DFT results

HSE06 hybrid DFT run on MnFe3 (space group I4/mmm), (100) surface, 3.4 Å film finished: net magnetization = 3.3 μB per atom
DFT (PBEsol) run on orthorhombic TlFeBr₃ (space group Pnma), (010) surface, 3.8 Å film finished: net magnetization = 0.8 μB per atom
BEEF-vdW run on YFeSi (space group P4/nmm), (100) surface, 12.0 Å film finished: net magnetization = 0.2 μB per atom
HSE06 hybrid DFT run on orthorhombic Fe₃InSn₂ (space group Cmmm) (remark: not the ground state) finished: net magnetization = 1.3 μB per atom
r2SCAN meta-GGA run on Fe₄Ni, (101̄1)-oriented film, about 8 Å thick ({733} on the underlying cubic axes), with Ru for the outermost Fe finished: net magnetization = 2.2 μB per atom
r2SCAN meta-GGA run on tetragonal V₄Ru₃Co (space group P4/mmm), (110) surface, 4.2 Å film (remark: doubtful) finished: net magnetization = 0.2 μB per atom
DFT (PBEsol) run on monoclinic CoPt₂Ni₃ (space group Cm), (010) surface, 7.9 Å film finished: net magnetization = 0.8 μB per atom
SOGGA run on monoclinic Rh₄Co (space group C2/m), (001) surface, 5.6 Å film finished: net magnetization = 0.6 μB per atom
PBEsol+U run on rhombohedral LiAgPbMnCl₆ (space group R3) finished: net magnetization = 0.5 μB per atom
r2SCAN meta-GGA run on IrRhNi2Al4, (11-20) film, about 8 Å thick ({110} on the underlying cubic axes), with Co for the outermost Al finished: net magnetization = 0.6 μB per atom
r²SCAN+rVV10 run on monoclinic VPtS₄ (space group C2/m), nanosheet, 2 layers finished: net magnetization = 0.2 μB per atom
r²SCAN+rVV10 run on rhombohedral LaCrAs₂ (space group R3̄m), (112̄0) surface, 8.0 Å film finished: net magnetization = 0.8 μB per atom
r2SCAN meta-GGA run on CsCrTe2 (space group R-3m), (11-20) surface, 6.2 Å film finished: net magnetization = 0.8 μB per atom
r2SCAN meta-GGA run on monoclinic LaNiO₃ (space group C2/c), (010) surface, 10.9 Å film finished: net magnetization = 0.2 μB per atom
HSE06 hybrid DFT run on CeRh2Sn2 (space group P4/nmm) finished: net magnetization = 0.2 μB per atom
WC run on Ti2FeCoSb2 (space group I-42d), (110) surface, 8.3 Å film finished: net magnetization = 0.1 μB per atom